Computed values

HSE06 hybrid DFT gives S substituting for C next to vanadium substituting for Si in 4H-SiC (4H polytype, charge +2, spin 1/2, on the quasi-cubic site of C and the quasi-cubic site of Si, about Cs symmetry, nucleus: Si with 4 C at 1.86 to 1.90 Å, 3.23 Å from the atom with the most spin, mean of 2 alike) (remark: the isotropic part lacks core polarization) an isotropic ²⁹Si hyperfine coupling a of -6.27 MHz and an axial ²⁹Si hyperfine coupling b (A∥ = a + 2b) of -0.72 MHz.